Simulation summary

Calculations on a missing Zn atom neighboring a missing O atom in ZnO (zinc monoxide) (in the q = 0 charge state) with r2SCAN (remark: such values missed their lab check, which had only other elements) yield an initial-state Zn 2p ΔBE referenced to the defect-free host (1 atom, distance to defect center 2.9 Å, algebraic minimum over 2 nonequivalent sites at that distance) of 1.10 eV, a mean Zn 2p BE shift vs. defect-free bulk in the initial-state approximation (2 atoms 2.9 Å from the defect centre, higher-valued of 2 groups at this distance) of 1.27 eV, a defect-induced change in the 2p binding energy of one zinc atom 3.1 Å from the center of the defect (initial-state model, relative to the perfect crystal) of -0.23 eV, an initial-state Zn 2p core-level binding-energy shift relative to the perfect crystal, averaged over 2 atoms 3.3 Å from the defect center of -0.35 eV, a defect-induced change in the 2p binding energy of one zinc atom 3.4 Å from the center of the defect (initial-state model, relative to the perfect crystal) of -0.35 eV and an initial-state Zn 2p core-level binding-energy shift relative to the perfect crystal, averaged over 2 atoms 3.8 Å from the defect center of -0.43 eV.
With r2SCAN, we obtain for a Zn antisite on the Ga site neighboring a Hf-for-In substitution in InGaZnO₄ (indium gallium zinc oxide) (space group P2/m, no. 10) (row-type Ga/Zn order, net charge 0, at the In position surrounded by 6 O between 2.17 and 2.23 Å away) (remark: such values missed their lab check, which had only other elements) a defect-induced change in the 2p binding energy of one zinc atom 1.6 Å from the center of the defect (initial-state model, relative to the perfect crystal) of -0.30 eV, an initial-state Zn 2p core-level binding-energy shift relative to the perfect crystal, averaged over 2 atoms 2.9 Å from the defect center of -0.06 eV and an initial-state Zn 2p core-level binding-energy shift relative to the perfect crystal, averaged over 2 atoms 4.5 Å from the defect center of -0.14 eV.